Simulation summary

[PBEsol+SOC] Rb2VF4 (I4/mmm), -1% biaxial strain in the (001) plane: largest spin moment on one atom = 2.619 μB, largest orbital moment on one atom, in size = 0.040 μB
[r2SCAN meta-GGA] rhombohedral Al6Si5 (R-3c), (0001) in-plane biaxial strain of -1.6%: lowest optical phonon at the zone centre (negative if imaginary) = 68.75 cm⁻¹